formula; system; method; remark; solution energy (taking up monoclinic TaON and giving off monoclinic ZrO2) [eV per Ta]; change on doping in the vacuum-level step (face near the dopants minus far face) [eV]
freestanding ZrO2 membrane with (101) faces and 6 cation layers, derived from the tetragonal P42/nmc polymorph; bare, 1 Ta_Zr + 1 N_O per 45 Å² cell in the top cation layer, hkl on a = 3.6, b = 3.6, c = 5.2 Å; LDA on r2SCAN+rVV10 geometries; not checked against measurements; 0.489; -0.09